Calculated properties

optB88-vdW//rev-vdW-DF2 run on SiHN(C(CH3)(NCH3))(CH3) adsorbed on the Ru(10-11) surface (remark: the same calculation in rev-vdW-DF2 missed its lab check; some starts fell apart, so it may be short-lived) finished: formation energy referenced to gas-phase CH4, NH3, SiH4 and H2 = 0.30 eV
r²SCAN+rVV10//rev-vdW-DF2 run on COOH on Ir(211) (remark: the same calculation in rev-vdW-DF2 missed its lab check) finished: E_form (ref. H2O(g), CH4(g), H2(g)) = 0.66 eV
DD-PBE0 run on interstitial O in amorphous InGaZnO4 (cooled at 270 K/ps), at a site where it rests at charge 0 as a peroxide ion, with O bonded to Zn at 1.91 Å, Zn at 1.98 Å, and O bonded to Ga at 1.91 Å, Zn at 2.16 Å, Fermi level at the conduction band minimum, against ½O2 (remark: a learned potential made the glass; not checked against measurements, and a related check on crystals missed; one site in one model) finished: E_f (q = 0) = 0.59 eV, E_f (q = -2) = -2.36 eV
r²SCAN+rVV10//rev-vdW-DF2 run on atomic N adsorbed on Rh(111) precovered with 11.9 F per nm², 1.01 nm² cell (remark: the same calculation in rev-vdW-DF2 missed its lab check on clean surfaces; the slab's lower magnetic state isn't used) finished: E_form using NH3 gas and H2 gas as references = 1.39 eV, shift in adsorption energy vs. the clean surface (positive if weaker) = 1.05 eV
optB88-vdW//rev-vdW-DF2 run on CH3O adsorbed on Mo(110) precovered with 2.7 CH2CHCH2 per nm², 1.12 nm² cell (remark: the same calculation in rev-vdW-DF2 missed its lab check on clean surfaces) finished: E_form (ref. CH4(g), H2O(g), H2(g)) = -0.48 eV, shift in adsorption energy vs. the clean surface (positive if weaker) = 0.16 eV
r²SCAN+rVV10//rev-vdW-DF2 run on MoBr2 adsorbed on the silicon-terminated (112) face of tetragonal MoSi2 already covered with 12.1 oxygen atoms per square nanometer, in-plane cell area 1.24 nm² (remark: the same calculation in rev-vdW-DF2 missed its lab check on clean surfaces; the surface itself rearranges; a bond is so stretched that an adsorbate may be little more than its pieces; the layer has a lower arrangement that the search missed; may include a further rebuilding of the surface) finished: formation energy relative to Mo(s), HBr(g) and H2(g) = -1.49 eV, shift in adsorption energy vs. the clean surface (positive if weaker) = 1.95 eV
r²SCAN+rVV10//rev-vdW-DF2 run on Al(CH3CH(CH2)CH3)3I adsorbed on Al/Sc-terminated Al3Sc(111) (remark: the same calculation in rev-vdW-DF2 missed its lab check; an adsorbate has partly split) finished: formation energy relative to Al(s), CH4(g), HI(g) and H2(g) = 5.61 eV
RPBE//rev-vdW-DF2 run on WH on W(110) (remark: the same calculation in rev-vdW-DF2 missed its lab check) finished: ΔEf vs. W(s) and H2(g) = 0.84 eV
r²SCAN+rVV10//rev-vdW-DF2 run on CH3O* on Al-terminated Al3Ta(110) (remark: the same calculation in rev-vdW-DF2 missed its lab check) finished: E_form (ref. CH4(g), H2O(g), H2(g)) = -0.38 eV
optB88-vdW//rev-vdW-DF2 run on Ni(PF3)2* on NiSi(010) (Ni/Si termination, cell with b < a < c) (remark: the same calculation in rev-vdW-DF2 missed its lab check) finished: formation energy relative to Ni(s), HF(g), PH3(g) and H2(g) = -5.45 eV
RPBE//rev-vdW-DF2 run on SiI2OC(CH3)(CHC(CH3)(O))/NiSi2(111) (Si-terminated) (remark: the same calculation in rev-vdW-DF2 missed its lab check) finished: E_form relative to CH4, H2O, SiH4, HI and H2 gases = 4.30 eV
optB88-vdW//rev-vdW-DF2 run on CH3C(CH)O on Cu(111) (remark: the same calculation in rev-vdW-DF2 missed its lab check) finished: E_form (ref. CH4(g), H2O(g), H2(g)) = 3.43 eV